Mg5ScAl7Si5N18 (P1, #1) / r2SCAN (remark: without LO-TO splitting) / top optical phonon 1004 cm⁻¹
CaZn(SCN)4 (I-4, #82) / r2SCAN / net moment 0.00 μB per atom
BaIr2P2 (I4/mmm, #139) / PBEsol / logarithmic mean energy of the phonons that couple 15.1 meV / London penetration depth without defects 57 nm / coherence length without defects 248 nm / spread of the superconducting gap over the Fermi surface 46 % / product of λ and the phonons' mean square energy 287 meV²
LaCuSnH (P-3m1) / PBEsol / coherence length without defects 4836 nm / product of λ and the phonons' mean square energy 585 meV² / London penetration depth without defects 65 nm / logarithmic mean energy of the phonons that couple 15.7 meV